DFT results

compound; space group; functional; result
Sc17SnB36; R-3m, rhombohedral; r²SCAN; "shear modulus G 190 GPa; Young's modulus of elasticity 429 GPa"
CdSnAsP; I2_12_12_1, orthorhombic; HSE06+D3; formation energy per atom -0.13 eV per atom
Hf2Mn3Ni; R-3m, rhombohedral; r²SCAN; magnetization M 1.29 μB per atom
BeCdGe2P4; I-4, tetragonal; the study of doping limits (r2SCAN, against HSE06's band edges); "n-type dopability limit below the conduction-band minimum (CBM) 0.16 eV; p-type pinning level E_pin − E_VBM 0.25 eV; lower of the n-type and p-type doping limits 0.16 eV"